Simulation summary

[RPBE] Th diffusion in bulk Ir (remark: the same calculation in r2SCAN missed its lab check): migration barrier of the pair of substitutional Th and a vacancy on Ir sites = 2.36 eV